{"compound": "MgHg₄S₅", "space_group": "R3m, no. 160", "method": "DFT-PBEsol", "ΔHf [eV atom⁻¹]": -0.44}
{"compound": "TaMoCoPt", "space_group": "Pmmm, no. 47", "method": "DFT-PBEsol", "ΔHf [eV atom⁻¹]": -0.32}
{"compound": "Zr₃Pt₂RuZn₃", "space_group": "P6̄2m, no. 189", "method": "DFT-r2SCAN", "ΔHf [eV atom⁻¹]": -0.73}
{"compound": "CoAl₄", "space_group": "I4/m, no. 87", "method": "RPA@r2SCAN", "ΔHf [eV atom⁻¹]": -0.13, "experiment": "CoAl4 (γ): formation enthalpy -0.334 eV/atom"}
{"compound": "BaLa₂Ni", "space_group": "R3m, no. 160", "method": "BLYP", "remark": "doubtful: it includes the strain energy of another functional's geometry", "ΔHf [eV atom⁻¹]": -0.16}
{"compound": "Ta5Cr", "space_group": "P4/mmm", "method": "DFT-HSE06", "ΔHf [eV atom⁻¹]": 0.17}
{"compound": "Sn₂GeSe₃", "space_group": "P3m1, no. 156", "method": "DFT-PBEsol", "ΔHf [eV atom⁻¹]": -0.37}
{"compound": "Y₂AlGaO₄S₂", "space_group": "I4mm, no. 107", "method": "MACE-MPA-0+D3(BJ) (machine-learned potential)", "ΔHf [eV atom⁻¹]": -2.75}
{"compound": "As₃AlN₃Sb", "space_group": "Cm, no. 8", "method": "rev-vdW-DF2", "remark": "doubtful: it includes the strain energy of another functional's geometry", "ΔHf [eV atom⁻¹]": 0.20}
{"compound": "RbNa₂CuSe₂", "space_group": "I4mm, no. 107", "method": "DFT-r2SCAN", "ΔHf [eV atom⁻¹]": -1.01}
{"compound": "Ga₂Sb₂SeSTe₄", "space_group": "P2/m, no. 10", "method": "r2SCAN+D3(BJ)", "ΔHf [eV atom⁻¹]": -0.22}
{"compound": "AlSbO4", "space_group": "P21", "method": "PBEsol+D3(BJ)", "remark": "doubtful: it includes the strain energy of another functional's geometry", "ΔHf [eV atom⁻¹]": -1.86}